We ran RPBE on an As dangling bond (backed by one As, one Ga and one In) near the interface of Al2O3 on As-terminated In0.5Ga0.5As(001) (1.4 Å into the In0.5Ga0.5As from interface 2, the lower As-terminated (001) face of In0.5Ga0.5As against Al2O3, total charge 0, reaction: among the atoms of As• + H2S, a step that forms As-S) (remark: one path at one site in one model; the start was held apart, and is no minimum; not checked against measurements) and found that its energy of the initial state relative to the neutral dangling bond alone and H2S in the gas is 0.86 eV. We ran HSE06 on a N3≡Ga• dangling bond near the SiO2/GaN polar-face interfaces (0.7 Å into the GaN from interface 1, the Ga face, (0001), of GaN against SiO2, total charge 0, reaction: Ga• + H2S → Ga-SH + H) (remark: one path at one site in one model; the dangling bond's spin starts on another atom; the released atom ends up bonded, not free; not checked against measurements) and found that its energy of the initial state relative to the neutral dangling bond alone and H2S in the gas is 0.36 eV and its energy of the final state relative to the neutral dangling bond alone and H2S in the gas is 0.96 eV. We ran r2SCAN on a near-interface Si dangling bond with three Si back-bonds at HfO2/Si(001) (0.7 Å into the Si from interface 2, the lower (001) face of Si against HfO2, total charge 0, reaction: Si• + H2S → Si-SH + H) (remark: one path at one site in one model; the released atom ends up bonded, not free; the reactants have a lower arrangement; not checked against measurements) and found that its energy of the initial state relative to the neutral dangling bond alone and H2S in the gas is 0.21 eV.